First-principles data

Sr4NiIn [P-1, triclinic] by r²SCAN -> G 11 GPa, elastic modulus 28 GPa
CoAlB2O6 [C2/c, monoclinic] by r2SCAN+U -> G 197 GPa, elastic modulus 480 GPa
Rb3NaLuTaO6 [C2, monoclinic] by r2SCANh -> volume 15.5 Å3/atom
2H-WSe2 [P6_3/mmc, hexagonal] by r2SCAN+rVV10 -> heat of formation -0.61 eV atom⁻¹; vs measured: formation enthalpy = -190.2 kJ/mol (298.15 K, third-law evaluation of vapour pressures at 1173-1423 K, uncertainty 10 kJ/mol, Knudsen effusion)
spinel MgCo2O4, temperature: 300, mass of: Co, mass: 27.0 by Boltzmann equation in r2SCAN, with Co's mass set to 27 -> coherence fraction κC/(κP + κC) at room temperature from r2SCAN BTE calculations with one element's mass modified 2.18 %, Γ_4ph/Γ_total of heat-carrying phonons at room temperature (r2SCAN, BTE, mass of one element changed) 2.0 %, mean free path above which phonons carry half of the heat at room temperature (Boltzmann transport equation, r²SCAN, altered mass for one element) 137.2 nm, BTE-calculated LTC along the a axis at room temperature using r2SCAN with one element assigned a different mass 60.72 W m-1 K-1, r2SCAN lattice thermal conductivity κ_lat in the b direction at room temperature from the Boltzmann transport equation with one element's mass altered 60.72 W m-1 K-1, c-axis lattice thermal conductivity at room temperature from the Boltzmann transport equation in r2SCAN with the atomic mass of one element altered 60.72 W m-1 K-1
Na2Si2O5 [I4_1, tetragonal] by r²SCAN -> εs 4.9
Na4Li2O [P-3m1], (11-22) surface by r²SCAN (remark: perhaps lowered by a distortion) -> surface formation energy 0.13 J/m^2
BiInS2 [P6_3/mmc, hexagonal] by r2SCAN+rVV10 -> compression modulus 67 GPa
TlBaLaSc2Se2S4 [P-1] by HSE -> theoretical minimum direct band gap 2.24 eV
Y2Au6Cd (114) surface [I4/mmm, tetragonal] by GGA-PBEsol -> work function 4.07 eV
Cs4MgCd2BeAu4Te8 [C222, orthorhombic] by r2SCANh -> electronic dielectric constant 5.27, min ω_opt(Γ) 12 cm-1, max. Gamma-point phonon frequency (incl. LO/TO splitting) 394 cm-1
CuNi6O12 (001) surface [I4_1/amd, tetragonal] by r²SCAN -> surface formation energy 0.95 J/m^2
SnSbSe3 [P-3m1] by r²SCAN -> crystal density 5.68 g/cm³, decomposition energy (negative if stable) 38 meV/atom, atomisation energy per atom 3.00 eV atom⁻¹, DOS at EF 0.10 per eV per atom
moissanite-6H (SiC) by DD-RSH-CAM -> theoretical energy by which the lowest direct gap exceeds the band gap with the DD-RSH-CAM functional 1.22 eV
Cs2NiTe2 [Pbam, orthorhombic] by r2SCAN+rVV10 -> crystal density 5.48 g/cm³, atomisation energy per atom 3.15 eV atom⁻¹
In3Sn2Mo2S4 [R-3m, rhombohedral] by r2SCAN+rVV10 -> compression modulus 54 GPa
SmNiB4 (112) surface [Cmmm, orthorhombic], no spin by r²SCAN -> surface formation energy 2.19 J/m^2
Rb4Pt3S5 (001) surface [Fmmm, orthorhombic] by r²SCAN -> surface formation energy 0.19 J/m^2
stannite Ag2ZnSnS4 (001) surface by r²SCAN (remark: may be polar) -> surface formation energy 1.14 J/m^2
RbMnZrF7 (100) surface [Cmcm, orthorhombic] by r2SCAN+U+rVV10 -> surface formation energy 0.55 J/m^2
LaMn [Pm-3m] by r²SCAN -> G 26 GPa, elastic modulus 64 GPa
GeSiAs [R-3m, rhombohedral] by r2SCAN+D4 -> crystal density 4.28 g/cm³, decomposition energy (negative if stable) 64 meV/atom
ScGa3O6 [R3], carriers: electrons by full matrix elements in PBEsol, on HSE06's bands -> electron mobility calculated with full electron–phonon matrix elements 270 cm²/Vs
Nb3Mo2Tc3 [Pmmm, orthorhombic] by r²SCAN -> G 122 GPa, elastic modulus 316 GPa
Th4CHS [Imma, orthorhombic] by r²SCAN -> total magnetic moment per atom 0.00 μ_B/atom
NiAs-type MgSe [P63/mmc] by r²SCAN -> crystal density 4.17 g/cm³, decomposition energy (negative if stable) 24 meV/atom, atomisation energy per atom 3.57 eV atom⁻¹; vs measured: MgSe (cubic): density = 4.2 g/cm³; MgSe (phase not stated): cohesive energy = 662 kJ/mol (heats of formation)
AgTe [Pbca], temperature: 600, bands: hse06, carriers: electrons, doping: 19 by strained cells' stresses (r2SCAN+rVV10) -> longitudinal elastic modulus (AMSET input) 69 GPa
ScB3 [P6/mmm, hexagonal] by r²SCAN -> volume 10.9 Å3/atom
La4O4Se2S [Amm2, orthorhombic] by r²SCAN -> compression modulus 83 GPa
Li2VHO2 [P-3m1, trigonal] by r²SCAN -> volume 8.6 Å3/atom
Tl4Pb2Bi [Immm, orthorhombic] by r²SCAN -> compression modulus 36 GPa
LiBO2 [C2/m], (010) surface by r²SCAN -> surface formation energy 0.28 J/m^2